When tetragonal Al<sub>2</sub>CO [P-4m2, tetragonal] is calculated with r2SCAN meta-GGA, the heat of formation is -1.47 eV atom⁻¹. When NbC [P-6m2] is calculated with HSE06 hybrid DFT, the heat of formation is -0.22 eV atom⁻¹. As measured, NbC (fcc, Fm-3m) has a formation enthalpy of -140.6 kJ/mol (298 K). We ran AM05 on monoclinic MgCd<sub>3</sub>Te<sub>3</sub>S [Cm, monoclinic] and found that its heat of formation is -0.56 eV atom⁻¹. We ran PET-OMAD-S (machine-learned potential) on Ti4ZrV3C4 [R3m] and found that its heat of formation is -0.60 eV atom⁻¹. We ran DFT (PBEsol) on cubic CsKTa<sub>2</sub>O<sub>6</sub> [Fm-3m, cubic] and found that its heat of formation is -2.63 eV atom⁻¹. We ran HSE06 hybrid DFT on orthorhombic ZrGaInAl [Pmmm, orthorhombic] and found that its heat of formation is -0.38 eV atom⁻¹. When orthorhombic Ta<sub>2</sub>NbN<sub>3</sub> [Ima2, orthorhombic] is calculated with HSE06 hybrid DFT (remark: doubtful: it includes the strain energy of another functional's geometry), the heat of formation is -1.30 eV atom⁻¹. When orthorhombic Sc<sub>3</sub>SeS<sub>2</sub> [Cmcm, orthorhombic] is calculated with HSE06 hybrid DFT, the heat of formation is -1.91 eV atom⁻¹. When Hf3Sc3Ru4Ga2 [I4/mmm] is calculated with DFT (PBEsol), the heat of formation is -0.67 eV atom⁻¹. When trigonal KSrBiI<sub>6</sub> [P312, trigonal] is calculated with DFT (PBEsol), the heat of formation is -1.29 eV atom⁻¹. When monoclinic CdZn<sub>3</sub>Se<sub>4</sub> [Pm, monoclinic] is calculated with r²SCAN+D3(BJ)-ATM (remark: doubtful: it includes the strain energy of another functional's geometry), the heat of formation is -0.79 eV atom⁻¹. When tetragonal ZrSc<sub>7</sub>Sn<sub>4</sub> [I-42m, tetragonal] is calculated with DFT (PBEsol), the heat of formation is -0.62 eV atom⁻¹. We ran HSE06 hybrid DFT on KAuO2 [Cmcm] and found that its heat of formation is -0.74 eV atom⁻¹. We ran r2SCAN meta-GGA on In5N3Sb2 [R-3m] and found that its heat of formation is 0.18 eV atom⁻¹. We ran vdW-DF3-opt2 on monoclinic ZrWSe<sub>2</sub>Te<sub>2</sub> [P2/m, monoclinic] and found that its heat of formation is -0.59 eV atom⁻¹. When Sr2LuSbO6 [C2/m] is calculated with AM05, the heat of formation is -2.78 eV atom⁻¹. When cubic Y<sub>3</sub>ZrO [Pm-3m, cubic] is calculated with OFR2, the heat of formation is -1.12 eV atom⁻¹. We ran DFT-LDA on trigonal In<sub>6</sub>NP<sub>4</sub>As [P3m1, trigonal] (remark: doubtful: it includes the strain energy of another functional's geometry) and found that its heat of formation is -0.10 eV atom⁻¹. When orthorhombic Ta<sub>2</sub>WSi<sub>6</sub> [C222, orthorhombic] is calculated with r²SCAN-L, the heat of formation is -0.27 eV atom⁻¹. When monoclinic In<sub>3</sub>GaTeS<sub>3</sub> [Pm, monoclinic] is calculated with PET-MAD-S 1.6 (machine-learned potential), the heat of formation is -0.58 eV atom⁻¹. We ran PET-MAD-S 1.6 (machine-learned potential) on I6K2NaY [R3] and found that its heat of formation is -1.79 eV atom⁻¹. We ran SevenNet-0 (machine-learned potential) on ScIrCoGa [F-43m] and found that its heat of formation is -0.66 eV atom⁻¹. When Zr3TiN2 [Amm2] is calculated with DFT (PBEsol), the heat of formation is -1.37 eV atom⁻¹. We ran rVV10 on monoclinic ZrTiSe<sub>6</sub> [Pm, monoclinic] and found that its heat of formation is -0.90 eV atom⁻¹. We ran PET-OMat-S (machine-learned potential) on rhombohedral B<sub>2</sub>NP [R3m, rhombohedral] and found that its heat of formation is -0.37 eV atom⁻¹. When rhombohedral Pb<sub>7</sub>Se<sub>4</sub>Te<sub>3</sub> [R3m, rhombohedral] is calculated with MACE-MPA-0 (machine-learned potential), the heat of formation is -0.51 eV atom⁻¹. When YPt2Cu [P4/mmm] is calculated with DFT (PBEsol), the heat of formation is -0.79 eV atom⁻¹. We ran HSE06 hybrid DFT on PdNiB2 [Pmn21] and found that its heat of formation is -0.12 eV atom⁻¹. When cubic Sc<sub>2</sub>RhZn [Fm-3m, cubic] is calculated with BLYP (remark: doubtful: it includes the strain energy of another functional's geometry), the heat of formation is -0.72 eV atom⁻¹. When trigonal HfZrTiTe<sub>6</sub> [P312, trigonal] is calculated with PET-OMat-S (machine-learned potential) (remark: doubtful: it includes the strain energy of another functional's geometry), the heat of formation is -0.79 eV atom⁻¹. We ran PET-OMat-S (machine-learned potential) on NaGaTe2 [P-3m1] and found that its heat of formation is -0.45 eV atom⁻¹. When Nb3W5 [P4/mmm] is calculated with MACE-MPA-0 (machine-learned potential), the heat of formation is -0.05 eV atom⁻¹.